CuAlO2 in I-4m2, #119 was studied in DFT (r2SCAN), where its formation energy from the elements equals -2.13 eV atom⁻¹.
Within r2SCAN+rVV10, KBaAs in F-43m is found to have a formation energy from the elements of -0.97 eV atom⁻¹.
HoLuF6 in Fm-3m, #225 was studied in r2SCAN0, where its formation energy from the elements equals -4.49 eV atom⁻¹.
Within r2SCANh, ZrWO5 in P-1, #2 is found to have a formation energy from the elements of -2.88 eV atom⁻¹.